compound; space group; functional; calculated least direct gap [eV]; calculated band gap with spin-orbit coupling [eV]
PbCd3(CO3)4; R32, No. 155; r²SCAN; 4.56; 3.83
Sr2LaPaBi4; P2/m, No. 10; HSE; 0.45; 0.00